* Hf2Pt3 intermetallic in I4/mmm: PET-OMat-S (machine-learned potential) (remark: without LO-TO splitting) highest optical phonon frequency at Γ 163 cm-1
* B1 rubidium chloride: DFT-PBEsol VRH Poisson's ratio 0.284, v_L (polycrystal) 3.124 km/s, transverse elastic wave velocity in the polycrystal 1.716 km/s, Debye temperature Θ_D from the average sound velocity 174.0 K; vs experiment: Poisson's ratio = 0.295 (rock salt, 298 K, Hill average of single-crystal elastic constants, ultrasonic pulse), longitudinal speed of sound = 3.093 km/s (NaCl structure, polycrystal, derived from elastic constants and density, VRH average), transverse speed of sound = 1.662 km/s (rock salt, 300 K, Hill average from single-crystal stiffnesses, ultrasonic pulse), Debye temperature = 165 K (calorimetric, limit T to 0 K)
* beryllium zinc selenide (Be3ZnSe4) in P-43m, pressure: 8 GPa: PET-OMAD-S (machine-learned potential) average volume per atom 17 Å³ per atom
* titanium indium nitride (Ti2InN) in R-3m: optB88-vdW electronic density of states near the Fermi level (within about 0.2 eV) 0.625 states/eV per atom, avg. Fermi velocity v_F 2.365 10⁵ m/s
* calcium magnesium rhodium nitride (CaMgRh2N2) in Fmmm: DFT-HSE06 calculated band gap E_g 0.0 eV
* Pd2CoAu in P4/mmm: optB86b-vdW (remark: without LO-TO splitting) highest optical phonon frequency at Γ 237 cm-1
* zirconium hafnium nitride (Zr2HfN3) in Immm, using the Zr2NbN3 cell parameters: r²SCAN+D3(BJ) electronic density of states near the Fermi level (within about 0.2 eV) 0.301 states/eV per atom
* IrCu2Al3 in P-3m1: DFT-HSE06 E_form -0.6 eV/atom
* Al4In2AsPSb4 in Cm: PET-MAD-S 1.6 (machine-learned potential) E_form -0.3 eV/atom
* Sc2SnSe4 in C2/m: r²SCAN+SOC E_form -1.5 eV/atom
* HgCd5S2Te4 in P3m1: DFT-HSE06 conduction-band effective mass 0.10 m0
* LiVF6 in Fm-3m: DFT-HSE06 E_form -2.9 eV/atom